First-principles data

crystal & space group & system & functional & remark & result & experiment \\
\hline
NiFeAs4 & R-3m, No. 166 & silicon incorporated on the arsenic sublattice (SiAs) (4-fold site), site fraction 1/16 & GGA-PBEsol & - & cell length a 4.079 angstrom; unit cell dimension c 19.28 angstrom; ⟨dNN⟩ (dopant site, 4-fold coordination) 2.412 angstrom; change in cell volume per atom -1.191 % & - \\
ZrTiN2 & P4/mmm & neutral Zr vacancy, 32-atom cell, from the pure elements & GGA-PBE & - & E_form 3.6 eV & - \\
CuPt-ordered In2PAs(11-20) slab & R3m, No. 160 & 4.2 Å thick layer & PET-OMat-S (machine-learned potential) & - & surface energy σ 0.4 J m⁻² & - \\
InScYN3(1 0 0) slab & Imm2, No. 44 & 10.0 Å thick layer & GGA-PBE & - & conduction band minimum below the vacuum level 3.8 eV & - \\
MnP-type NiSi & Pnma & (001) surface, 5.5 Å film & GGA-PBEsol & - & near-Fermi-level density of states (DOS, window half-width ≈ 0.2 eV) 0.576 states/eV per atom & - \\
bismuth(III) telluride & R-3m, No. 166 & - & AM05 & - & calculated direct gap Eg,dir 0.234 eV & smallest direct gap = 0.18 eV \\
Si2AsP & - & neutral As vacancy (site 3 of 3) in a sheet, 36-atom cell & GGA-PBE & doubtful & ionization energy 4.9 eV & - \\
Al2B3N5 & R3m & neutral Al vacancy (site 1 of 2), 40-atom cell, from the pure elements & MACE-MPA-0 (machine-learned potential) & - & E_form 5.1 eV & - \\
NbSiAs & P4/nmm, No. 129 & germanium incorporated on the silicon sublattice (GeSi), site fraction 1/8 & PW91 & - & near-Fermi-level density of states (DOS, window half-width ≈ 0.4 eV) 0.239 states/eV per atom & - \\
HgCdSeTe & P3m1, No. 156 & neutral antisite mercury on the cadmium sublattice (HgCd), 36-site supercell, all Δμ = 0 relative to the elemental phases & PET-OMat-S (machine-learned potential) & - & E_form 0.7 eV & - \\
WGeSi(0 0 1) slab & Cmcm, No. 63 & 11.6 Å thick layer & RPBE & - & near-Fermi-level density of states (DOS, window half-width ≈ 0.2 eV) 0.614 states/eV per atom & - \\
MgTaN2 & P4/mmm & (110) surface, 6.5 Å film & GGA-PBEsol & doubtful & E_vac − EF 2.7 eV & - \\